Computed values

Formula	Method	Remark	log10(kf/s⁻¹) at 200 °C	log10(kf/s⁻¹) at 300 °C	log10(kf/s⁻¹) at 400 °C	300 °C reverse rate constant per site at unit coverages, log10(k/s⁻¹)
decomposition of surface-bound Mo(C2H5)F to surface-bound Mo(C2H5) and fluorine adatom on Mo(110)	harmonic transition-state theory on r2SCAN+rVV10//rev-vdW-DF2	the same calculation in rev-vdW-DF2 missed its lab check on barriers	5.4	6.7	7.6	10.9